| Compound | Space group | System | Method | Remark | Result |
|---|---|---|---|---|---|
| CdS | - | (11-20) film, about 8 Å thick, with Se for the outermost S | HSE06@PBE | - | calculated band gap 2.58 eV |
| tetragonal GeSi2N4 | I-42d | B replacing Ge, 1/4 substitution | DFT-PBE | - | net spin moment of the cell 1 μB; largest spin moment on one atom 0.064 μB |
| (110)-oriented cubic MgSc2Al surface | Fm-3m | 9.7 Å thin film | SevenNet-l3i5 (machine-learned potential) | - | surface energy 0.89 J/m² |
| tetragonal ZnFe2O4 | I41/amd | neutral Fe-on-Zn antisite defect, supercell size: 28 atoms, reference: pure elements | DFT-PBE | - | formation energy 0.26 eV |
| (0001)-oriented trigonal RhRu2 surface | P-3m1 | 13.2 Å thin film | DFT (LDA) | - | density of states within about 0.2 eV of the Fermi level 1.296 states/eV per atom |
| (100)-oriented tetragonal ThPt2Si2 surface | P4/nmm | 4.3 Å thin film | SevenNet-l3i5 (machine-learned potential) | - | surface energy 1.27 J/m² |
| orthorhombic CoNi4Al2Si3 | Amm2 | - | DFT-PBEsol | - | formation energy -0.57 eV per atom |
| tetragonal Th8Cd3Cu | P422 | Ga replacing Cd (site 3 of 3), 1/6 substitution | DFT-PBEsol | - | substitution energy -0.92 eV |
| monoclinic ordered Mg0.8Zn0.2O | C2/m | - | r2SCAN+rVV10 | - | calculated band gap 4.27 eV |
| monoclinic ordered AlP0.375As0.625 | Pm | - | PBEsol+D3(BJ) | - | calculated widest gap near the Fermi level 1.186 eV; calculated gap between filled and empty levels 1.186 eV |
| orthorhombic GeS | - | two-dimensional structure, 2-layer slab | rev-vdW-DF2 | - | electron effective mass 1.32 electron masses |
| (11-20)-oriented rhombohedral AgBiS2 surface | R-3m | 8.0 Å thin film | DFT-PBEsol | - | surface energy 0.49 J/m² |
| hexagonal Cu3Ga | P63/mmc | neutral H interstitial, supercell of 24 atoms, under gallium-rich conditions | DFT-PBE | - | formation energy 0.88 eV |
| (001)-oriented orthorhombic ZrTa2Si6 surface | C222 | 20.1 Å thin film | DFT-PBE | - | mean distance to the nearest neighbour 2.605 Å; distance between the film's outermost nuclei 18.01 Å; shortest distance between two atoms 2.574 Å |
| rhombohedral ordered AlAs0.375P0.125Sb0.5 | R3m | - | PBE+D3(BJ) | doubtful: it includes the strain energy of another functional's geometry | energy of mixing from Al2AsSb and Al2PSb in the R3m structure 1.096 meV/atom |
| rhombohedral ordered AlTe0.5Se0.5 | R3m | neutral Li interstitial, 28 atoms per supercell | r2SCAN+D3(BJ) | doubtful: the moment doesn't fit the electron count, so bands are partly filled on this k-mesh | net spin moment of the cell 0.705 μB; largest spin moment on one atom 0.011 μB |
| Mg2AsI | P3m1 | - | SCAN | doubtful: it includes the strain energy of another functional's geometry | formation energy -0.93 eV per atom |
| KSnAs | P63mc | (10-10) surface, 7.1 Å film | DFT-r2SCAN | - | ionization energy 3.21 eV |
| monoclinic Nb2Cr2CN | P21/m | - | r2SCAN+rVV10 | - | density of states within about 0.4 eV of the Fermi level 0.422 states/eV per atom |
| hexagonal ordered CsMgBr1.5I1.5 | P-6m2 | neutral Cs vacancy defect (site 1 of 2), supercell size: 30 atoms, reference: pure elements | PBE+D3 | - | formation energy 5.45 eV |
| (11-20)-oriented trigonal ordered InP0.5Sb0.5 surface | P3m1 | 8.7 Å thin film | DFT-PBEsol | - | surface energy 0.38 J/m² |
| monoclinic HgAlInS2Se2 | C2 | neutral In vacancy defect, supercell size: 35 atoms, reference: pure elements | PET-OMat-S (machine-learned potential) | - | formation energy 3.22 eV |
| (100)-oriented orthorhombic GaAl2P3 surface | Imm2 | 7.7 Å thin film | DFT-r2SCAN | doubtful: it includes the strain energy of another functional's geometry | surface energy 0.99 J/m² |
| (10-10)-oriented hcp Hf surface | P63/mmc | 16.6 Å thin film | DFT-PBEsol | - | density of states within about 0.2 eV of the Fermi level 1.094 states/eV per atom |
| MoS2 | - | two-dimensional structure | DFT-PBEsol | - | electron affinity 4.38 eV |
| hexagonal VSSe | P63mc | As replacing S, 1/8 substitution | MACE-MPA-0 (machine-learned potential) | doubtful: it includes the strain energy of another functional's geometry | substitution energy 1.28 eV |
| monoclinic ordered Sn0.5Ge0.5F2 | P21 | two-dimensional structure, 2-layer slab | r2SCAN+rVV10+SOC | doubtful: it includes the strain energy of another functional's geometry | cleavage energy 0.42 J/m² |
| cubic VZn3 | Pm-3m | Al replacing Zn, 1/24 substitution | PET-OMAD-S (machine-learned potential) | - | substitution energy -0.49 eV |
| rhombohedral GaAlO3 | R-3 | neutral Ga-on-Al antisite defect, supercell size: 40 atoms, reference: pure elements | DFT-PBE | doubtful: it includes the strain energy of another functional's geometry | formation energy 3.21 eV |
| (10-11)-oriented Si-XII surface | - | 19.8 Å thick hydrogen-passivated film | DFT-PBEsol | - | ionization energy 4.12 eV |
| (11-20)-oriented trigonal TaWN2 surface | P3m1 | 6.1 Å thin film | DFT-PBEsol | - | mean distance to the nearest neighbour 1.967 Å; distance between the film's outermost nuclei 4.931 Å; shortest distance between two atoms 1.926 Å |
| HfZr3O8 | Pmm2 | Ta substituting for Zr (site 2 of 2), 1 in 6 | DFT-PBE | - | lattice constant a 3.623 Å; lattice constant b 7.221 Å; lattice constant c 5.262 Å; mean distance from the doped site to its 4 nearest neighbours 1.990 Å; change in volume per atom -0.310 % |